Calculated properties

Within DFT-HSE06, the (110) surface of TlPS3 in Immm (5.1 Å film) is found to have a theoretical band-gap energy of 3.01 eV. Within DFT (LDA), ReAl12(001) surface in Im-3 (3.7 Å thick) is found to have a theoretical band-gap energy of 0.00 eV. Within r2SCAN+rVV10, CaNi4Sn6(001) surface in I-42m (14.0 Å thick) is found to have a theoretical band-gap energy of 0.00 eV. Within DFT-r2SCAN, the (10-10) surface of PdF3 in P321 (6.3 Å film) is found to have a theoretical band-gap energy of 0.24 eV.